* Cu$_6$Sn$_5$(001) on top of t-ZrO$_2$(100): r²SCAN+rVV10 shortest distance across 2.03 Å, interface dipole 1.44 eV
* ScPt(110) on top of NiF$_2$(110): r²SCAN+rVV10 shortest distance across 2.10 Å, interface dipole -1.94 eV
* FePd(101) on top of Mg$_2$Ge(111): r²SCAN+rVV10 shortest distance across 2.58 Å, interface dipole 2.02 eV
* P42/mnm RuO2(101) on C2/m Al2O3(100): r²SCAN+rVV10 shortest distance across 1.85 Å, interface dipole 0.204 eV
* VB$_2$(10$\bar{1}$1) on top of YTaO$_4$(010): r²SCAN+rVV10 shortest distance across 2.14 Å, interface dipole 0.720 eV
* Li(100) on top of t-ZrO$_2$(001), lattice match 4: r²SCAN+rVV10 shortest distance across 1.80 Å, interface dipole -0.881 eV
* tetragonal PbTiO$_3$(100) on top of ZnAl$_2$O$_4$(100): r²SCAN+rVV10 shortest distance across 1.84 Å, interface dipole -1.63 eV
* Ta$_2$C(01$\bar{1}$1) on top of cubic La$_2$O$_3$(110): r²SCAN+rVV10 shortest distance across 1.95 Å, interface dipole 3.37 eV
* YGe$_3$(010) on top of Ru$_2$B$_3$(10$\bar{1}$2): r²SCAN+rVV10 shortest distance across 2.08 Å
* Fm-3m Pd(111) on Fdd2 PdF4(100): r²SCAN+rVV10 shortest distance across 2.05 Å, interface dipole -4.91 eV
* Pa-3 CuS2(110) on F-43m NdPdBi(110): r²SCAN+rVV10 shortest distance across 2.40 Å, interface dipole 1.72 eV
* hexagonal Co(10$\bar{1}$1) on top of YAlO$_3$(110): r²SCAN+rVV10 shortest distance across 1.91 Å, interface dipole 1.07 eV